Calculated properties

With RPBE on rescaled r2SCAN geometries, we obtain for the Al-Ru complex formed by replacing two Cu atoms with one Al and one Ru in cubic copper (Cu) (Fm-3m) (supercell of 108 sites, pair distance 2.52 Å, ideal sites 2.53 Å apart, 4 shared host neighbours) (remark: the same calculation in r2SCAN missed its lab check on indium's pairs in Cu and Ag) an E_bind (> 0 attractive, < 0 repulsive) of 0.291 eV.